Calculated properties

ordered Cd$_{0.75}$Hg$_{0.25}$S (Pm) / PBE / E$_{form}$ -0.54 eV per atom